crystal, symmetry, system, theory, remark, result
Mg2ZnSi3N6, "Cm, No. 8", "(010) surface plane, 9.2 Å thick", HSE06@PBE, -, calculated lowest direct bandgap 2.688 eV
AlCu, P-6m2, "(11-20) surface, 11.0 Å film", LDA, doubtful: it includes the strain energy of another functional's geometry, surface energy 1.25 J m-2